We ran transition-state theory on optB88-vdW//r2SCAN+rVV10 on the reaction Hthd → C11H19O2* + H* (by C-H scission; Hthd = 2,2,6,6-tetramethyl-3,5-heptanedione (enol)) on pristine Cu(111) (1.48 nm² supercell, gas pressure 10 Pa) (remark: r2SCAN+rVV10 missed its lab check on sticking probabilities; assumes that the H is carried off; with estimated vibrations) and found that its log10 of the net turnover frequency in s⁻¹ at 150 °C, neglecting competing reactions is -5.9, its log10 of the net turnover frequency in s⁻¹ at 250 °C, neglecting competing reactions is -4.8, its log10 of the net turnover frequency in s⁻¹ at 350 °C, neglecting competing reactions is -4.0 and its log10 of the net turnover frequency in s⁻¹ at 450 °C, neglecting competing reactions is -3.4.
We ran r2SCAN+rVV10 on SiMe3(NHSiMe3) adsorbed on a free sheet of graphene (coverage 0.77 per nm², intact) and found that its closest nonbonded contact between adsorbate H and surface C is 2.73 Å.
When gaseous Ag(MeCp)⁺ (doublet, rearranged, cation of: (methylcyclopentadienyl)silver) is calculated with ωB97X-D3(BJ), the zero-point energy is 2.983 eV.
When the reaction BH3(g) → BH2* + H* (dissociative adsorption; BH2 goes to the Ge atom and H to the Si atom) at the two atoms of one dimer (bare Si and bare Ge) on Si(001)-(2×1) with all other surface sites capped by H (2.36 nm² supercell) is calculated with ωB97M-V//r2SCAN+rVV10 with a CCSD(T) cluster correction (remark: not checked against measurements; other bonds change too), the reaction energy relative to the separated reactants is -2.03 eV.
We ran ωB97M-V//ωB97X-D3(BJ) on the gas-phase dissociative ionization e⁻ + SiH(OMe) → SiH⁺ + OCH3 + 2 e⁻ (remark: not checked against measurements) and found that its thermodynamic threshold (T = 0 K) is 12.39 eV.
When Pt vacancy in Pt2Si [I4/mmm] is calculated with r2SCAN + defect scattering theory (remark: not checked against measurements; spin-orbit coupling would change it), the direction-averaged residual resistivity per atomic percent in the dilute limit is 6.77 μΩ cm per at.%, the Δρ_0,a/c in the dilute limit is 8.16 μΩ cm per at.% and the specific residual resistivity along the c axis (dilute limit) is 3.98 μΩ cm per at.%.
We ran ωB97X-D3(BJ) on gaseous ZnEt(OSiMe3)⁺ (doublet, cation of: ethyl(trimethylsiloxo)zinc) and found that its zero-point energy is 4.855 eV.
We ran r2SCAN+rVV10 on a surface O atom (bonded to H and 2 Al; donating an H bond to O; 2.5 Å below the adsorbate-free surface's top heavy atom) beside intact adsorbed SiH3Cl on non-crystalline Al₂O₃ carrying 7.2 OH per nm² of surface (surface concentration Γ = 0.90 nm⁻²) (remark: one small patch, and a learned potential made the glass; the surface is metastable, as it has a lower form; a bond of the surface opens) and found that its bond distance R(O–H) is 1.02 Å, its shortest O-Al bond distance is 1.79 Å, its maximum O–Al bond length is 1.80 Å and its donated H-bond length (H···O) is 1.61 Å.